Computed values

CuTi2Te4 (I41/amd) by PBEsol+DMFT -> largest local d moment surviving at long times in the paramagnet 0.355 μB, largest instantaneous d-shell magnetic moment 1.585 μB
monoclinic sodium hydroxide (No. 11), neutral hydrogen vacancy, 24-atom cell by DFT (r2SCAN) -> mean outward NN displacement Δr around the defect -0.118 Å, largest displacement of a host atom 0.387 Å
Mn2Fe4PdNi5 (No. 10) by PBEsol+DMFT -> largest local d moment surviving at long times in the paramagnet 3.185 μB, largest instantaneous d-shell magnetic moment 3.438 μB
ε-titanium monoxide, substitutional iron impurity at the titanium site (6-fold site), 1 in 18 by SOGGA11 -> spin polarization near EF -1.33 %, total spin magnetic moment of the cell 4.505 μB, maximum spin magnetic moment on a single atom 3.255 μB
ScTlGeBr6 (11-20) (No. 149), 7.0 Å film by DFT (PBEsol) -> calculated direct gap Eg,dir 2.775 eV
strontium hexafluorogermanate (No. 148), neutral strontium vacancy, 32-atom cell by DFT (r2SCAN) -> mean outward NN displacement Δr around the defect 0.027 Å, largest displacement of a host atom 0.060 Å
MgSn4Te5 (11-20) (No. 166), 8.8 Å film by revTPSS -> ionization potential 4.82 eV
YScSb2 (No. 166), substitutional tin impurity at the antimony site, 1 in 14 by DFT (PBEsol) -> density of electronic states g(E) within roughly 0.4 eV on either side of the Fermi level 0.251 states/eV per atom
V5Sb4 (110) (No. 87), 13.8 Å film by PET-OMat-S (machine-learned potential) -> surface energy σ 0.50 J m⁻²
Sc2Zn2Sn (100) (No. 127), 13.6 Å film by DFT (LDA) -> workfunction 3.69 eV
dicobalt boride (No. 140), substitutional antimony impurity at the cobalt site, 1 in 16 by DFT (r2SCAN) -> substitutional energy 3.04 eV
PdNi5 (10-10) (No. 189), 11.3 Å film by DFT (LDA) (remark: doubtful: it includes the strain energy of another functional's geometry) -> surface energy σ 3.06 J m⁻²
La2Ir2Cu (No. 12), substitutional hafnium impurity at the lanthanum site, 1 in 12 by DFT (r2SCAN) -> substitutional energy 0.43 eV
Ti5Ta5W2 (C2/m), neutral W-on-Ta antisite (site 3 of 3), 36-atom cell, from the pure elements by rev-vdW-DF2 (remark: doubtful: it includes the strain energy of another functional's geometry) -> energy of formation -0.21 eV
Sr2MgAg3Al4 (No. 115) by DFT (PBEsol) -> density of electronic states g(E) within roughly 0.4 eV on either side of the Fermi level 0.532 states/eV per atom
Ca2Al2O5 (Ima2), Ce substituting for Ca, 1 in 8 by DFT (PBEsol) -> total spin magnetic moment of the cell 1.926 μB, maximum spin magnetic moment on a single atom 0.995 μB
NiBiF5 (No. 15) by LDA+U (remark: not the ground state) -> maximum spin magnetic moment on a single atom 1.771 μB
antiperovskite Ca3SnO (No. 221), substitutional silicon impurity at the tin site, 1 in 8 by DFT (r2SCAN) -> cell parameter a 4.804 Å, average distance from the dopant site to its 12 nearest neighbors 3.363 Å, volume change per atom -0.921 %
BaVAs2O8 (100) (No. 12), 4.1 Å film by r2SCAN+SOC -> surface energy σ 1.34 J m⁻²
RuIr2Cu2Al4 (No. 5), substitutional cobalt impurity at the ruthenium site, 1 in 4 by hybrid DFT (HSE06) (remark: doubtful: the cell isn't fully relaxed) -> density of electronic states g(E) within roughly 0.4 eV on either side of the Fermi level 0.415 states/eV per atom, spin polarization near EF -7.69 %, total spin magnetic moment of the cell 4.613 μB, maximum spin magnetic moment on a single atom 1.879 μB
BaTlAs (11-20) (No. 156), 4.6 Å film by DFT (PBEsol) -> surface energy σ 0.51 J m⁻²
Sc2GaAlO6 (No. 148) by hybrid DFT (HSE06) -> harmonic average of the effective mass of holes over crystal directions 1.145 m_0
La3Pt3P2, (001) film, about 8 Å thick (on the ordered crystal's own axes), with Pd for the outermost Pt by hybrid DFT (HSE06) -> calculated VBM–CBM gap 0.00 eV
HfCl2Br2 (No. 13), substitutional lanthanum impurity at the hafnium site, 1 in 6 by HSE06+D3(BJ) -> substitutional energy 0.28 eV